First-principles data

Crystal; Symmetry; Method; Remark; Energy of mixing from Lu4SiGe3O14 and Ga4SiGe3O14 in the R-3m structure [meV/atom]
Lu3GaSiGe3O14; C2/m; SevenNet-0 (machine-learned potential); doubtful: the cell and its end members may not have kept one structure; -13.21